{"formula": "NiSi/ZnSe (001) metal-semiconductor junction", "xc": "DFT-r2SCAN", "interface energy per unit area [J m-2]": 1.57}
{"formula": "Hf₂Au/AlGaAs₂ (001) metal-semiconductor junction", "xc": "DFT-r2SCAN", "interface energy per unit area [J m-2]": 0.46}